We ran transition-state theory on RPBE with r2SCAN+rVV10's prefactor on a single Cu adatom on W(110)-(2×1)-O with 0.5 ML of O in threefold hollow sites (remark: the same calculation in r2SCAN+rVV10 missed its lab check on barriers) and found that its hop frequency per pathway in the easiest direction at 25 °C is 2e+07 s⁻¹, its hop frequency per pathway in the easiest direction at 100 °C is 2.1e+08 s⁻¹, its hop frequency per pathway in the easiest direction at 250 °C is 2.9e+09 s⁻¹ and its hop frequency per pathway in the easiest direction at 400 °C is 1.3e+10 s⁻¹.
When a single adatom of Ru on Ta(110) with one quarter of its top-layer sites taken by Pt is calculated with transition-state theory on RPBE with r2SCAN+rVV10's prefactor (remark: not checked against measurements; the added element's arrangement is assumed), the hop frequency per pathway in the easiest direction at 25 °C is 3.4e-05 s⁻¹, the hop frequency per pathway in the easiest direction at 100 °C is 0.083 s⁻¹, the hop frequency per pathway in the easiest direction at 250 °C is 600 s⁻¹ and the hop frequency per pathway in the easiest direction at 400 °C is 82000 s⁻¹.
When a single Ir adatom on Ir(110)-(1×2), with missing rows is calculated with transition-state theory on PBEsol with r2SCAN+rVV10's prefactor (remark: the same calculation in r2SCAN+rVV10 missed its lab check on barriers), the hop frequency per pathway in the easiest direction at 25 °C is 3.3e-11 s⁻¹, the hop frequency per pathway in the easiest direction at 100 °C is 1.1e-06 s⁻¹, the hop frequency per pathway in the easiest direction at 250 °C is 0.17 s⁻¹ and the hop frequency per pathway in the easiest direction at 400 °C is 130 s⁻¹.
When a single Pt adatom on Ru(0001) is calculated with transition-state theory on RPBE with r2SCAN+rVV10's prefactor (remark: the same calculation in r2SCAN+rVV10 missed its lab check on barriers), the hop frequency per pathway in the easiest direction at 25 °C is 2e+08 s⁻¹, the hop frequency per pathway in the easiest direction at 100 °C is 1.3e+09 s⁻¹, the hop frequency per pathway in the easiest direction at 250 °C is 1e+10 s⁻¹ and the hop frequency per pathway in the easiest direction at 400 °C is 3.3e+10 s⁻¹.
When Ag/Cu(100) (single adatom) is calculated with transition-state theory on RPBE with r2SCAN+rVV10's prefactor (remark: the same calculation in r2SCAN+rVV10 missed its lab check on barriers), the hop frequency per pathway in the easiest direction at 25 °C is 3.9e+06 s⁻¹, the hop frequency per pathway in the easiest direction at 100 °C is 5.6e+07 s⁻¹, the hop frequency per pathway in the easiest direction at 250 °C is 1.2e+09 s⁻¹ and the hop frequency per pathway in the easiest direction at 400 °C is 6.4e+09 s⁻¹.
When an individual Mo adatom on the (211) face of molybdenum is calculated with transition-state theory on PBEsol with r2SCAN+rVV10's prefactor (remark: the same calculation in r2SCAN+rVV10 missed its lab check on barriers), the hop frequency per pathway in the easiest direction at 25 °C is 54 s⁻¹, the hop frequency per pathway in the easiest direction at 100 °C is 7800 s⁻¹, the hop frequency per pathway in the easiest direction at 250 °C is 2.2e+06 s⁻¹ and the hop frequency per pathway in the easiest direction at 400 °C is 5.2e+07 s⁻¹.
When a single rhodium adatom on Rh(111) under a 1.5% biaxial compressive strain is calculated with transition-state theory on r2SCAN+rVV10 with PBEsol's prefactor (remark: not checked against measurements; the slab's magnetism may be an artefact; only a scale, as the barrier is under 3 kT), the hop frequency per pathway in the easiest direction at 250 °C is 1.6e+11 s⁻¹ and the hop frequency per pathway in the easiest direction at 400 °C is 2.8e+11 s⁻¹.
We ran transition-state theory on r2SCAN+rVV10 with rev-vdW-DF2's prefactor on a single Ni adatom on bare TiN(111), ending in Ti (remark: this method missed its lab check on barriers; the program warned about an electronic state; the slab's magnetism may be an artefact) and found that its hop frequency per pathway in the easiest direction at 25 °C is 9.5e+09 s⁻¹, its hop frequency per pathway in the easiest direction at 100 °C is 2.8e+10 s⁻¹ and its hop frequency per pathway in the easiest direction at 250 °C is 9.5e+10 s⁻¹.
We ran transition-state theory on RPBE on an isolated Ni adatom on one pseudomorphic Ni layer grown on Co(0001) (remark: not checked against measurements; the added element's arrangement is assumed; only a scale, as the barrier is under 3 kT) and found that its hop frequency per pathway in the easiest direction at 100 °C is 1.3e+11 s⁻¹, its hop frequency per pathway in the easiest direction at 250 °C is 2.8e+11 s⁻¹ and its hop frequency per pathway in the easiest direction at 400 °C is 4.5e+11 s⁻¹.
We ran transition-state theory on HSE06//r2SCAN+rVV10 with r2SCAN+rVV10's prefactor on a single Cu adatom on bare rutile TiO2(110) (remark: the same calculation in r2SCAN+rVV10 missed its lab check on barriers; the program warned about an electronic state; may depend on the cell and k-mesh; depends on the slab's thickness) and found that its hop frequency per pathway in the easiest direction at 25 °C is 12000 s⁻¹, its hop frequency per pathway in the easiest direction at 100 °C is 570000 s⁻¹, its hop frequency per pathway in the easiest direction at 250 °C is 4.7e+07 s⁻¹ and its hop frequency per pathway in the easiest direction at 400 °C is 5.5e+08 s⁻¹.
When H/Ni(100) (single adatom) is calculated with transition-state theory on r2SCAN+rVV10 with RPBE's prefactor (remark: this method missed its lab check on barriers; only a scale, as the barrier is under 3 kT), the hop frequency per pathway in the easiest direction at 100 °C is 1.5e+11 s⁻¹, the hop frequency per pathway in the easiest direction at 250 °C is 4.5e+11 s⁻¹ and the hop frequency per pathway in the easiest direction at 400 °C is 7.9e+11 s⁻¹.
We ran transition-state theory on r2SCAN+rVV10 on F/Ag(111) (single adatom) (remark: this method missed its lab check on barriers) and found that its hop frequency per pathway in the easiest direction at 25 °C is 2.1e+10 s⁻¹ and its hop frequency per pathway in the easiest direction at 100 °C is 5.8e+10 s⁻¹.
When an isolated Al adatom on H-terminated Si(100)-(2×1) (one H per dimer atom) is calculated with transition-state theory on r2SCAN+rVV10 (remark: this method missed its lab check on barriers; may depend on the cell and k-mesh), the hop frequency per pathway in the easiest direction at 25 °C is 9.1e+10 s⁻¹.
We ran transition-state theory on rev-vdW-DF2 with r2SCAN+rVV10's prefactor on a single F adatom on bare α-Al2O3(0001) (remark: the same calculation in r2SCAN+rVV10 missed its lab check on barriers) and found that its hop frequency per pathway in the easiest direction at 25 °C is 2.3e-30 s⁻¹, its hop frequency per pathway in the easiest direction at 100 °C is 8.3e-22 s⁻¹, its hop frequency per pathway in the easiest direction at 250 °C is 4.8e-12 s⁻¹ and its hop frequency per pathway in the easiest direction at 400 °C is 1.2e-06 s⁻¹.
When Ti on graphene (one adsorbed atom) is calculated with transition-state theory on rev-vdW-DF2 with r2SCAN+rVV10's prefactor (remark: the same calculation in r2SCAN+rVV10 missed its lab check on barriers), the hop frequency per pathway in the easiest direction at 25 °C is 88000 s⁻¹, the hop frequency per pathway in the easiest direction at 100 °C is 3.9e+06 s⁻¹, the hop frequency per pathway in the easiest direction at 250 °C is 2.9e+08 s⁻¹ and the hop frequency per pathway in the easiest direction at 400 °C is 3.2e+09 s⁻¹.